Computed values

amorphous gallium zinc oxide with an atomic Ga:Zn ratio of 1:1, Zn atom (bonded to 4 O at 1.90 to 2.06 Å) (the lower in coupling of 2 such), defect-free, melt-quenched sample 3 by r²SCAN (remark: such values missed their lab check; a learned potential made the glass) → ⁶⁷Zn C_Q -25.8 MHz, quadrupolar asymmetry 0.35
amorphous indium zinc oxide with an atomic In:Zn ratio of 1:2, Zn atom (bonded to 4 O; 3.64 Å from the defect) at an O vacancy holding two H (charge 0; as two H on metals; the missing O was bonded to 2 In and 2 Zn; nearest metals In at 2.1 Å, Zn at 2.2 Å, Zn at 2.4 Å, In at 2.8 Å and Zn at 3.0 Å) by LAK on r2SCAN geometries (remark: such values missed their lab check; a learned potential made the glass; includes a lasting rearrangement of the glass; the sign means little, as η is near 1) → ⁶⁷Zn C_Q 12.3 MHz
amorphous indium zinc oxide with an atomic In:Zn ratio of 1:5, Zn atom (bonded to 4 O; 3.32 Å from the defect) at an O vacancy (charge +2; the missing O was bonded to 4 Zn; nearest metals Zn at 1.9 Å, Zn at 2.0 Å, Zn at 2.1 Å, Zn at 2.9 Å and Zn at 3.3 Å) by r²SCAN (remark: such values missed their lab check; a learned potential made the glass) → ⁶⁷Zn C_Q -26.4 MHz, quadrupolar asymmetry 0.86
amorphous gallium zinc oxide with an atomic Ga:Zn ratio of 1:2, Zn atom (bonded to 4 O; 3.27 Å from the defect) at an O vacancy with one H 4.0 Å away (charge -1; as H on metal; the missing O was bonded to 1 Ga and 2 Zn; the metals nearest to the vacant site are Zn at 1.4 Å, Zn at 1.7 Å, Ga at 2.1 Å, Ga at 3.1 Å and Zn at 3.2 Å) by LAK on r2SCAN geometries (remark: such values missed their lab check; a learned potential made the glass; metals trap two of the electrons, and in HSE06 such forms are almost never as stable as charge +1) → ⁶⁷Zn C_Q -14.2 MHz
amorphous InGaZnO_x (In/Ga/Zn molar ratio 2/1/3), Zn atom (bonded to 4 O; 3.24 Å from the defect) at an O vacancy holding one H (charge -1; as H on metal; the missing O was bonded to 1 In, 1 Ga and 1 Zn; nearest metals Zn at 1.7 Å, Ga at 1.7 Å, In at 2.3 Å, In at 2.8 Å and Zn at 3.2 Å) by r²SCAN (remark: such values missed their lab check; a learned potential made the glass; it may ionize in a larger cell; metals trap two of the electrons, and in HSE06 such forms are almost never as stable as charge +1) → ⁶⁷Zn C_Q 23.0 MHz, quadrupolar asymmetry 0.47
amorphous gallium zinc oxide with an atomic Ga:Zn ratio of 2:1, Zn atom (bonded to 4 O; 3.29 Å from the defect) at interstitial H (charge -1; as H on metal; nearest metals Ga at 1.5 Å, Ga at 2.6 Å, Ga at 2.8 Å, Ga at 3.1 Å and Zn at 3.1 Å) by LAK on r2SCAN geometries (remark: such values missed their lab check; a learned potential made the glass; usually not the lowest form at this charge; includes a lasting rearrangement of the glass; the sign means little, as η is near 1) → ⁶⁷Zn C_Q 21.9 MHz
amorphous InGaZnO_x (In/Ga/Zn molar ratio 5/1/6), Zn atom (bonded to 4 O; 2.30 Å from the defect) at an O vacancy with one H 3.3 Å away (charge -1; as H on metal; the missing O was bonded to 2 In and 2 Zn; the metals nearest to the vacant site are In at 1.6 Å, Zn at 1.8 Å, Zn at 2.0 Å, Zn at 2.3 Å and Zn at 3.6 Å) by HSE06 on r2SCAN geometries (remark: such values missed their lab check; a learned potential made the glass; it may ionize in a larger cell; metals trap two of the electrons, and in HSE06 such forms are almost never as stable as charge +1; the sign means little, as η is near 1) → ⁶⁷Zn C_Q -27.0 MHz
amorphous InGaZnO_x (In/Ga/Zn molar ratio 1/4/1), Zn atom (bonded to 4 O; 3.64 Å from the defect) at an O vacancy (charge +2; the missing O was bonded to 2 Ga and 1 Zn; nearest metals Zn at 2.0 Å, Ga at 2.4 Å, Ga at 3.0 Å, Zn at 3.5 Å and In at 3.6 Å) by r²SCAN (remark: such values missed their lab check; a learned potential made the glass) → ⁶⁷Zn C_Q 40.0 MHz, quadrupolar asymmetry 0.47
amorphous InGaZnO_x (In/Ga/Zn molar ratio 4/1/1), Zn atom (bonded to 4 O; 3.55 Å from the defect) at an O vacancy (charge 0; the missing O was bonded to 2 In, 1 Ga and 1 Zn; nearest metals Zn at 1.7 Å, Ga at 2.0 Å, In at 2.4 Å, In at 2.6 Å and Ga at 3.2 Å) by LAK on r2SCAN geometries (remark: such values missed their lab check; a learned potential made the glass) → ⁶⁷Zn C_Q -17.3 MHz
amorphous indium zinc oxide with an atomic In:Zn ratio of 1:3, Zn atom (bonded to 4 O; 2.70 Å from the defect) at interstitial H (charge -1; as a hydroxyl; nearest metals Zn at 2.4 Å, Zn at 2.7 Å, Zn at 2.7 Å, In at 2.8 Å and In at 2.9 Å) by LAK on r2SCAN geometries (remark: such values missed their lab check; a learned potential made the glass; it may ionize in a larger cell; metals trap two of the electrons, and in HSE06 such forms are almost never as stable as charge +1; includes a lasting rearrangement of the glass) → ⁶⁷Zn C_Q -12.4 MHz
amorphous gallium zinc oxide with an atomic Ga:Zn ratio of 1:5, Zn atom (neighbours O at 1.91, 1.98, 2.01 and 2.10 Å; nearest metal Zn at 2.71 Å; 2.88 Å from the defect) at interstitial H (charge +1; as a hydroxyl; nearest metals Zn at 2.4 Å, Zn at 2.5 Å, Zn at 2.5 Å, Zn at 2.6 Å and Zn at 2.8 Å) by HSE06 on r2SCAN geometries (remark: such values missed their lab check; a learned potential made the glass; includes a lasting rearrangement of the glass) → ⁶⁷Zn C_Q -24.4 MHz, quadrupolar asymmetry 0.45
amorphous InGaZnO_x (In/Ga/Zn molar ratio 1/2/1), Zn atom (bonded to 4 O; 3.78 Å from the defect) at interstitial H (charge -1; as H on metal; nearest metals Ga at 1.6 Å, Ga at 1.8 Å, Ga at 2.8 Å, In at 3.0 Å and Ga at 3.2 Å) by HSE06 on r2SCAN geometries (remark: such values missed their lab check; a learned potential made the glass; usually not the lowest form at this charge) → ⁶⁷Zn C_Q 25.1 MHz
amorphous InGaZnO_x (In/Ga/Zn molar ratio 3/1/1), Zn atom (bonded to 4 O; 3.41 Å from the defect) at interstitial H (charge -1; as a hydroxyl; nearest metals Ga at 2.6 Å, Ga at 2.7 Å, In at 2.7 Å, In at 2.8 Å and In at 3.2 Å) by r²SCAN (remark: such values missed their lab check; a learned potential made the glass; metals trap two of the electrons, and in HSE06 such forms are almost never as stable as charge +1) → ⁶⁷Zn C_Q 38.9 MHz, quadrupolar asymmetry 0.28
amorphous InGaZnO4 cooled from the melt at 3 K/ps, Zn atom (bonded to 4 O; 3.60 Å from the defect) at an O vacancy holding one H (charge -1; as H on metal; the missing O was bonded to 3 Ga; nearest metals Ga at 1.7 Å, Ga at 2.0 Å, Ga at 2.2 Å, Ga at 3.0 Å and Zn at 3.3 Å) by HSE06 on r2SCAN geometries (remark: such values missed their lab check; a learned potential made the glass; metals trap two of the electrons, and in HSE06 such forms are almost never as stable as charge +1) → ⁶⁷Zn C_Q 29.5 MHz
amorphous InGaZnO_x (In/Ga/Zn molar ratio 3/2/1), Zn atom (neighbours O at 1.87, 1.89 and 2.01 Å; nearest metal Zn at 3.18 Å; 2.47 Å from the defect) at an O vacancy (charge +2; the missing O was bonded to 1 In, 1 Ga and 2 Zn; nearest metals Ga at 2.3 Å, Zn at 2.3 Å, Zn at 2.5 Å, In at 2.6 Å and Zn at 3.1 Å) by HSE06 on r2SCAN geometries (remark: such values missed their lab check; a learned potential made the glass) → ⁶⁷Zn C_Q 50.1 MHz, quadrupolar asymmetry 0.54
amorphous In-Ga-Zn oxide (In:Ga:Zn = 1:3:6), Zn atom (bonded to 4 O; 2.86 Å from the defect) at an O vacancy (charge +2; the missing O was bonded to 1 Ga and 2 Zn; nearest metals Zn at 2.3 Å, Zn at 2.4 Å, Zn at 2.9 Å, Ga at 3.0 Å and Ga at 3.1 Å) by r²SCAN (remark: such values missed their lab check; a learned potential made the glass; includes a lasting rearrangement of the glass) → ⁶⁷Zn C_Q 30.1 MHz, quadrupolar asymmetry 0.28